DFT results

[r2SCAN] IrZnSr2O6(101) surface in I4/m (remark: may be polar): surface energy γ = 1.27 J/m²